DFT results

Q: What does DFT (PBEsol) give for the (11-20) surface plane of barium nickelate (BaNiO3) (P63mc) (8.4 Å thick layer)?
A: The electron affinity is 4.3 eV.

Q: What does MS-B86bl give for a (100)-oriented ordered Mg0.2Hg0.4Zn0.4Se surface (I-4m2) (8.3 Å thick layer)?
A: The electron affinity is 4.1 eV.

Task: estimate the HISS result for a (11-20)-oriented MgZn2P2 surface (P-3m1) (9.8 Å thick layer).
Answer: electron affinity 3.6 eV

Q: What does HSE06 hybrid DFT give for a (11-20)-oriented SnSi3CGe3 surface (R3m) (7.6 Å thick layer) (remark: doubtful: this k-mesh is coarse for a metal)?
A: The electron affinity is 4.6 eV.

Task: estimate the r2SCAN+rVV10 result for a neutral chromium-on-indium antisite (CrIn) in a sheet of InCrS3 (20-atom supercell) (remark: doubtful).
Answer: electron affinity 5.2 eV

Task: estimate the TASK result for a (11-20)-oriented LaMnSbO6 surface (P312) (10.2 Å thick layer).
Answer: electron affinity 4.9 eV

Q: What does DFT (PBEsol) give for a (11-20)-oriented ordered Ca2NBr0.5I0.5 surface (R-3m) (7.4 Å thick layer)?
A: The electron affinity is 2.0 eV.

Task: estimate the DFT (PBEsol) result for a (001)-oriented α-cristobalite silica surface (P41212) (8.8 Å thick layer).
Answer: electron affinity 4.5 eV
Experimentally, SiO2 (amorphous) has an electron affinity of 0.9 eV (300 K, approximate).

Task: estimate the BEEF-vdW result for a (11-20)-oriented NaCuBrI surface (P3m1) (10.8 Å thick layer).
Answer: electron affinity 3.0 eV

Task: estimate the rev-vdW-DF2 result for the (010) surface of AuGaS2 (Cc) (12.6 Å film).
Answer: electron affinity 4.3 eV

Task: estimate the DFT-LDA result for a (11-20) surface slab of ZnAlPS (≈13-Å-thick layer, indices in the ordered crystal's lattice basis).
Answer: electron affinity 4.2 eV

Q: What does DFT (PBEsol) give for a (110) surface slab of CsSnS3 (thickness ~7 Å, O replacing the outermost S atoms)?
A: The electron affinity is 2.7 eV.

Task: estimate the DFT-LDA result for the (010) surface plane of lead(II) oxide (PbO) (P212121) (8.2 Å thick layer).
Answer: electron affinity 2.6 eV

Task: estimate the HISS result for the (11-20) surface of RbLi2YCl6 (R-3) (9.7 Å film).
Answer: electron affinity 2.1 eV

Q: What does DFT (PBEsol) give for the (010) surface plane of tin monosulfide (SnS) (P212121) (8.9 Å thick layer)?
A: The electron affinity is 3.9 eV.
As measured, SnS (Pnma) has an electron affinity of 3.65 eV (single crystal, 300 K, XPS and IPES).

Task: estimate the DFT (PBEsol) result for a (100)-oriented RbNa2TaSe4 surface (I-42m) (3.8 Å thick layer).
Answer: electron affinity 3.4 eV

Task: estimate the r2SCAN meta-GGA result for a scandium-on-calcium substitution (ScCa) in a sheet of CaS2O6 (on 1 of 4 sublattice sites).
Answer: electron affinity 2.3 eV

Q: What does LAK give for a two-dimensional (2D) nanosheet of SrBi2O4 (R-3m) (1L)?
A: The electron affinity is 1.3 eV.

Task: estimate the DFT (PBEsol) result for the (010) surface plane of cadmium metastannate (CdSnO3) (P21/m) (8.1 Å thick layer).
Answer: electron affinity 5.2 eV

Q: What does HSE12 give for a neutral vacant bromine site (VBr) in a sheet of LuH2Br (32-atom supercell)?
A: The electron affinity is 3.1 eV.

Task: estimate the SCAN+rVV10 result for a two-dimensional (2D) nanosheet of Sn4PtS3Se7 (Cm) (1L) (remark: doubtful).
Answer: electron affinity 5.1 eV

Q: What does HSE06 hybrid DFT give for a (11-20)-oriented KTlAu2Te2 surface (P-3m1) (7.0 Å thick layer)?
A: The electron affinity is 3.2 eV.

Task: estimate the DFT (PBEsol) result for a (100)-oriented ordered In0.8Ga0.2As surface (I-4m2) (4.2 Å thick layer).
Answer: electron affinity 4.0 eV

Q: What does r2SCAN meta-GGA give for the (0001) surface of Ti3AsSe3 (P63/m) (7.0 Å film)?
A: The electron affinity is 4.5 eV.

Q: What does HSEsol give for a (11-20)-oriented ordered In0.25Al0.75P0.75Sb0.25 surface (R3m) (8.1 Å thick layer)?
A: The electron affinity is 4.0 eV.

Q: What does SG4 give for a (100)-oriented Ba2Cu2O3 surface (C2/m) (6.5 Å thick layer)?
A: The electron affinity is 1.7 eV.

Task: estimate the r2SCAN meta-GGA result for a (110)-oriented Ba3Pd2Ge4 surface (C2/m) (4.0 Å thick layer).
Answer: electron affinity 2.6 eV

Q: What does r2SCAN+D4 give for a (010)-oriented Ba2HgO2Br2 surface (C2/m) (8.5 Å thick layer)?
A: The electron affinity is 1.7 eV.

Q: What does r2SCAN+D3(BJ) give for a two-dimensional (2D) nanosheet of Hf3S2Se3Te (Cm) (2-layer-thick film)?
A: The electron affinity is 4.9 eV.

Q: What does r2SCAN meta-GGA give for a (11-20)-oriented Y2ScN3 surface (P-3m1) (8.4 Å thick layer)?
A: The electron affinity is 2.4 eV.

Q: What does r2SCAN meta-GGA give for a (001)-oriented SrHN surface (Cmcm) (8.1 Å thick layer)?
A: The electron affinity is 1.2 eV.

Task: estimate the DFT (PBEsol) result for a neutral vacant oxygen site (VO) in a sheet of CaPb2O2Cl2 (35-atom supercell).
Answer: electron affinity 3.2 eV